Calculated properties

DFT (PBE) gives PtWS$_{4}$ in P2/m, no. 10 (remark: doubtful: it includes the strain energy of another functional's geometry) a ΔE$_{f}$ of -0.4 eV/atom.
PET-OMat-S (machine-learned potential) gives Mo$_{6}$NdTe$_{8}$ in R$\bar{3}$, no. 148 a ΔE$_{f}$ of -0.4 eV/atom.
DFT-LDA predicts that Mg$_{5}$S$_{2}$Se$_{2}$Te in R3m, no. 160 has a ΔE$_{f}$ of -1.3 eV/atom.
MS2 predicts that Hf2TaC3 in P-3m1 has a ΔE$_{f}$ of -0.9 eV/atom.
DFT (PBEsol) predicts that Sn$_{2}$CuPd$_{5}$ in Pmm2, no. 25 (remark: doubtful: it includes the strain energy of another functional's geometry) has a ΔE$_{f}$ of -0.5 eV/atom.
DFT-LDA predicts that Ge$_{3}$Si$_{7}$ in R3m, no. 160 (remark: doubtful: it includes the strain energy of another functional's geometry) has a ΔE$_{f}$ of 0.0 eV/atom.
PBE+D3(BJ) gives Al$_{2}$Ga$_{3}$P$_{5}$ in R3m, no. 160 (remark: doubtful: it includes the strain energy of another functional's geometry) a ΔE$_{f}$ of -0.5 eV/atom.
r²SCAN+D3(BJ)-ATM gives pyrochlore Ti$_{2}$Lu$_{2}$O$_{7}$ a ΔE$_{f}$ of -3.6 eV/atom.
PET-OMat-S (machine-learned potential) predicts that W3TaSe3Te5 in Pm (remark: doubtful: it includes the strain energy of another functional's geometry) has a ΔE$_{f}$ of -0.3 eV/atom.
DFT (PBE) gives InSc$_{4}$N$_{5}$ in R$\bar{3}$m, no. 166 (remark: doubtful: it includes the strain energy of another functional's geometry) a ΔE$_{f}$ of -1.4 eV/atom.
SevenNet-0 (machine-learned potential) gives SnHfSr$_{2}$O$_{6}$ in P4/m, no. 83 a ΔE$_{f}$ of -2.8 eV/atom.
DFT (PBE) gives Ti$_{2}$BiNaO$_{6}$ in C2/m, no. 12 a ΔE$_{f}$ of -2.4 eV/atom.
DFT (PBEsol) predicts that MoWSSe$_{3}$ in P3m1, no. 156 (remark: doubtful: it includes the strain energy of another functional's geometry) has a ΔE$_{f}$ of -0.7 eV/atom.
DFT-LDA predicts that AlGa$_{5}$As$_{6}$ in R3, no. 146 (remark: doubtful: it includes the strain energy of another functional's geometry) has a ΔE$_{f}$ of -0.3 eV/atom.
LAK gives Cd2STe in P4/mmm (remark: doubtful: it includes the strain energy of another functional's geometry) a ΔE$_{f}$ of -0.4 eV/atom.
PET-MAD-S 1.6 (machine-learned potential) gives NbMo$_{2}$ZrN$_{4}$ in Cmmm, no. 65 a ΔE$_{f}$ of -0.8 eV/atom.
DFT (PBE) gives InV$_{4}$C$_{3}$ in P6$_{3}$/mmc, no. 194 a ΔE$_{f}$ of -0.5 eV/atom.
MACE-MPA-0 (machine-learned potential) gives In2GaAlS6 in Cm a ΔE$_{f}$ of -0.7 eV/atom.
DFT-LDA predicts that SnPdTh in F$\bar{4}$3m, no. 216 has a ΔE$_{f}$ of -0.9 eV/atom.
WC gives TiGeO$_{4}$ in Pmn2$_{1}$, no. 31 (remark: doubtful: it includes the strain energy of another functional's geometry) a ΔE$_{f}$ of -2.4 eV/atom.
DFT (PBE) gives CdMgTe$_{2}$ in P$\bar{4}$m2, no. 115 a ΔE$_{f}$ of -0.7 eV/atom.
rSCAN predicts that Zr$_{3}$TaSi$_{3}$Ge in Pm, no. 6 (remark: doubtful: it includes the strain energy of another functional's geometry) has a ΔE$_{f}$ of -0.8 eV/atom.
DFT (PBEsol) gives SnPdCe in F$\bar{4}$3m, no. 216 a ΔE$_{f}$ of -0.8 eV/atom.
PBEsol+D3(BJ) predicts that Na2InAl in F-43m has a ΔE$_{f}$ of 0.0 eV/atom.